Computed values

At the HSE06 level, a Bi_Se center in magnesium zinc selenide MgZnSe2 in No. 115 (atomically ordered alloy, each species in equilibrium with its pure elemental phase) (remark: not checked against measurements) shows a formation energy (E_F = E_g/2) of 3.68 eV, a lowest-formation-energy charge state at midgap of 0.00 e, a formation energy at the VBM for charge state +3 of 1.74 eV, a formation energy at the VBM for charge state +1 of 2.60 eV, a formation energy at the VBM for charge state 0 of 3.68 eV and a formation energy at the VBM for charge state -1 of 5.46 eV.
At the rev-vdW-DF2 with HSE06 band edges level, a Co_i center in magnesium zinc selenide MgZn3Se4 in No. 215 (atomically ordered alloy, each species in equilibrium with its pure elemental phase) (remark: a lower state may be missing; not checked against measurements) shows a formation energy (E_F = E_g/2) of 2.18 eV and a lowest-formation-energy charge state at midgap of 1 e.
At the r²SCAN with HSE06 band edges level, interstitial Mn in InAl7N8 in Cm (an ordered alloy, with the pure elements as reservoirs) (remark: a lower state may be missing; not checked against measurements) shows a formation energy (E_F = E_g/2) of 3.90 eV and a lowest-formation-energy charge state at midgap of 2 e.
At the rev-vdW-DF2 with HSE06 band edges level, an Ag_i center in stibnite antimony trisulfide (atoms exchanged with reservoirs of the pure elements) (remark: a lower state may be missing; not checked against measurements) shows a formation energy (E_F = E_g/2) of 0.66 eV and a lowest-formation-energy charge state at midgap of 1 e.
According to r²SCAN with HSE06 band edges, Ba on Dy's site in Dy2O3 in Ia-3 (on the 8a site with 6 O neighbours at a mean 2.28 Å, with the pure elements as reservoirs) (remark: the guest's 4f shell is frozen; not checked against measurements) has a formation energy (E_F = E_g/2) of 3.85 eV and a lowest-formation-energy charge state at midgap of -1 e.
At the r²SCAN+rVV10 with HSE06 band edges level, an Y_Mg center in magnesium cadmium telluride Mg3CdTe4 in No. 215 (atomically ordered alloy, each species in equilibrium with its pure elemental phase) (remark: not checked against measurements) shows a formation energy (E_F = E_g/2) of -0.70 eV and a lowest-formation-energy charge state at midgap of 1 e.
According to r²SCAN with HSE06 band edges, Cd on Be's site in wurtzite BeO in P63mc (with the pure elements as reservoirs) (remark: not converged with the cell's size; not checked against measurements) has a formation energy (E_F = E_g/2) of 6.63 eV and a lowest-formation-energy charge state at midgap of 0.00 e.
According to r²SCAN with HSE06 band edges, Fe on Pb's site in Pb2ZrTiO6 in R3m (on the 3a site with 9 O neighbours at a mean 2.77 Å, in the growth that favours it most, with chemical potentials relative to the elements of -0.53 eV for Fe and 0 eV for Pb) (remark: a lower state may be missing; not checked against measurements) has a formation energy (E_F = E_g/2) of 1.27 eV.
At the HSE06 level, a K_Al center in gallium aluminum antimonide GaAlSb2 in No. 115 (atomically ordered alloy, each species in equilibrium with its pure elemental phase) (remark: not checked against measurements) shows a formation energy (E_F = E_g/2) of 2.79 eV, a lowest-formation-energy charge state at midgap of -1 e, a formation energy at the VBM for charge state 0 of 3.01 eV, a formation energy at the VBM for charge state -1 of 3.33 eV and a formation energy at the VBM for charge state -2 of 3.91 eV.
At the rev-vdW-DF2 with HSE06 band edges level, a Pd_i center in rhombohedral bismuth telluride in No. 166 (atoms exchanged with reservoirs of the pure elements) (remark: a lower state may be missing; not checked against measurements) shows a formation energy (E_F = E_g/2) of 0.21 eV and a lowest-formation-energy charge state at midgap of 0.00 e.
According to rev-vdW-DF2 with HSE06 band edges, a Pt_i center in magnesium zinc oxide MgZnO2 in No. 26 (atomically ordered alloy, each species in equilibrium with its pure elemental phase) (remark: a lower state may be missing; not checked against measurements) has a formation energy (E_F = E_g/2) of 4.64 eV and a lowest-formation-energy charge state at midgap of 0.00 e.
At the r²SCAN with HSE06 band edges level, a Mn_i center in cubic strontium titanate (atoms exchanged with reservoirs of the pure elements) (remark: a lower state may be missing; not checked against measurements) shows a formation energy (E_F = E_g/2) of 0.07 eV and a lowest-formation-energy charge state at midgap of 3 e.